crystal & system & method & remark & quadrupole coupling C_Q of ¹⁷O [MHz] & field-gradient asymmetry η \\
\hline
amorphous form of InGaZnO4 & O atom (bonded to 1 In and 2 Ga; 2.60 Å from the defect) at interstitial H (charge -1; as a hydroxyl; nearest metals In at 2.4 Å, Zn at 2.5 Å, Ga at 2.6 Å, Zn at 2.9 Å and In at 3.0 Å) & r²SCAN & such values missed their lab check; a learned potential made the glass; the structure isn't a minimum in HSE06; it may ionize in a larger cell; metals trap two of the electrons, and in HSE06 such forms are almost never as stable as charge +1 & 6.30 & 0.15 \\